Calculated properties

Compound, Symmetry, Theory, Result
U3NiRu2Al3, P-62m, DFT-r2SCAN, largest atomic moment 1.83 μB; magnetisation 0.00 T; size of the spin polarisation at Fermi level 0.0 %; lead of parallel spins over the best other order -23 meV per magnetic atom
Lu₄CaSi₃, P-6c2, DFT-r2SCAN, magnetic moment 0.0 μB per atom